Simulation summary

single F adatom on uncoated TiN(100) | r²SCAN+rVV10 (remark: the program warned about an electronic state) | distance to the nearest Ti atom (at the easiest hop's saddle) 2.19 Å | height above the clean surface's outermost atom (at the easiest hop's saddle) 1.67 Å | Bader charge (at the easiest hop's saddle) -0.78 e | magnitude of its Hirshfeld spin moment (at the easiest hop's saddle) 0.00 μB